First-principles data

Compound & Space group & System & Functional & Remark & Computed smallest direct gap [eV] \\
\hline
monoclinic BaCuScSe$_3$ & P2$_1$/m, no. 11 & (0 1 0) surface plane, 6.0-Å-thick slab & HSEsol & - & 1.810 \\
Pb7S2Se2Te3 & P-1 & (100) surface, 8.9 Å film & HSE06 & - & 0.986 \\
Cd2SnGeAs4 & I-42m & (100) surface, 5.9 Å film & HSE06 & - & 0.898 \\
tetragonal AsCsK$_2$O$_4$ & I$\bar{4}$2m, no. 121 & - & LDA & - & 3.326 \\
tetragonal Al$_2$AsInP$_2$ & I$\bar{4}$m2, no. 119 & (1 0 0) surface plane, 6.0-Å-thick slab & r²SCAN+D4 & - & 0.989 \\
rhombohedral strontium hexafluorogermanate & R$\bar{3}$m, no. 166 & (11$\bar{2}$0) surface plane, 3.6-Å-thick slab & HSE06 & - & 8.509 \\
tetragonal N$_2$OZr$_2$ & I4/mmm, no. 139 & (1 0 0) surface plane, 10.0-Å-thick slab & HSE06 & - & 3.566 \\
monoclinic ClCsF$_2$ & C2/m, no. 12 & (0 1 0) surface plane, 12.1-Å-thick slab & HISS+SOC & - & 6.274 \\
Li2PdI6 & P-31m & sheet, 1 layer & LDA & - & 0.948 \\
orthorhombic O$_4$PdSr$_2$ & Pbam, no. 55 & (0 1 0) surface plane, 4.9-Å-thick slab & HSE06 & - & 2.230 \\
monoclinic CdMgTe$_5$Zn$_3$ & Cm, no. 8 & (0 1 0) surface plane, 8.8-Å-thick slab & HISS+SOC & - & 2.827 \\
monoclinic AlO$_4$W & P2$_1$/c, no. 14 & (0 1 0) surface plane, 9.0-Å-thick slab & HISS & doubtful & 0.589 \\